cubic Ra2LuTaO6 in Fm-3m, cubic; r2SCAN; highest NQR line (O): 0.100 MHz
cubic LiYRuH6 in F-43m, cubic; r2SCAN; highest NQR line (H): 0.053 MHz
tetragonal Li4Ag4Al in I4/mmm, tetragonal; r2SCAN; highest NQR line (Al): 1.03 MHz
Ba2IrPdZn6 in Fm-3m; r2SCAN; highest NQR line (Zn): 12.2 MHz
Fr2AgInBr6 in Fm-3m; r2SCAN+rVV10; highest NQR line (Br): 119 MHz
cubic Rb2NiPdCl6 in Fm-3m, cubic; r2SCAN+U; highest NQR line (Cl): 18.9 MHz
Rb2UTaO6 in Fm-3m; r2SCAN+U; highest NQR line (O): 0.426 MHz
Ba2MgAl in Cmcm; r2SCAN; highest NQR line (Al): 0.556 MHz
Cs2KGdBr6 in Fm-3m; r2SCAN+rVV10; highest NQR line (Br): 17.4 MHz
cubic Cs2CuSbBr6 in Fm-3m, cubic; r2SCAN+rVV10; highest NQR line (Br): 120 MHz
trigonal CsLiTcI6 in P312, trigonal; r2SCAN+rVV10; highest NQR line (I): 248 MHz